Computed values

ZnMg4SeTe4 [Cm], (001) biaxial strain, ε = +0.75% by LDA → mean electron effective mass 0.15 electron masses
Bi4Sn4RbCs3 [Cm], under uniaxial strain of -1.5% in the [001] direction by GGA-PBEsol → volume 41.4 Å³ per atom
PuCsCO5 [P63/mmc] by GGA-PBEsol → hole mass (harmonic mean over directions) 9.263 m_e, shear modulus (Hill average) 21.69 GPa, Young's modulus (Hill average) 53.25 GPa, elastic constant C11 107.1 GPa, elastic constant C12 40.91 GPa, elastic constant C13 15.26 GPa
Y6CP2S3 [C2/m] by r²SCAN → volume 21.1 Å³ per atom
Cd2Hg2STe3 [R3m] by Stillinger-Weber (force field) → lowest optical phonon at the zone centre (negative if imaginary) 30.53 cm⁻¹
Mn3Cr [Pm-3m] by MS-PBEl → computed band gap 0.00 eV
Y2O2Te (yttrium oxytelluride) [I4/mmm], (110) biaxial strain, ε = -1% by vdW-DF-cx (remark: doubtful) → mean electron effective mass 2.13 electron masses
NbW2Se4Te2 [P3m1] by LDA → density of states within about 0.2 eV of the Fermi level 0.512 states/eV per atom
AgBC4N4 [P-43m], at 3 GPa by r²SCAN → mean electron effective mass 2.68 electron masses
TlCdZnAgS4 [Aem2] by GGA-PBEsol → volume 23.3 Å³ per atom
Al2IrCoBe8 [P-4m2], under uniaxial strain of -0.5% in the [100] direction by HSE (remark: doubtful: the k-points may have missed a band edge, or a crossing of bands) → computed band gap 0.72 eV
AgPdTa [I4mm] by RPA@r2SCAN → formation energy -0.01 eV per atom
Ru6In5Sn [Cmmm] by r²SCAN → volume 16.5 Å³ per atom
WOBr2I2 [P1] by r2SCAN+rVV10 → density 5.866 g/cm³, mean distance to the nearest neighbour 2.351 Å, lattice constant a 7.035 Å, lattice constant b 7.047 Å, lattice constant c 7.565 Å
Pd2Si3Ge [Pn-3m] by MACE-MPA-0 (machine-learned potential) → formation energy -0.16 eV per atom
W (tungsten) [Im-3m], under uniaxial strain of -2.25% in the [111] direction by WC (remark: doubtful) → energy relative to the unstrained cell 11.21 meV/atom